Simulation summary

monoclinic HfO2(001) ALD starting surface with 7.6 bridging hydroxyls (OH) per nm², reaction O-H* + ZrCp(NMe2)3 → O-Zr(C5H5)(NMe2)2* + HNMe2 (first ligand exchange), 1.06 nm² slab cell by HSE06-D3(BJ)//r2SCAN+rVV10 (remark: r2SCAN+rVV10 missed its lab check on barriers; a lower path may exist; crowded by its periodic images; includes a rearrangement after desorption) → maximum uphill energy along the full pathway through desorption, from any state to any later one 0.29 eV
a-Al2O3 with 7.2 OH/nm², etch step *Al + *OH + HF(g) + H2O(g) → *Al-F + H2O(g) + H2O(g) (HF turning OH into H2O, with H2O as the proton's relay), lateral cell area of 1.11 nm² by r2SCAN+rVV10 (remark: not checked against measurements; a better way to the gas may need less; a lower path may exist; one patch of a glass that a learned potential made; the surface is metastable, as it has a lower form) → effective activation energy Ea,eff (largest uphill climb from any state to a later one, desorption included) 1.15 eV